Simulation summary

With DFT (PBEsol), we obtain for Ba2ZrPbO6 (P4/mmm) (+1% biaxial strain parallel to (110), zero out-of-plane strain) a conduction-band effective mass of 0.28 mₑ.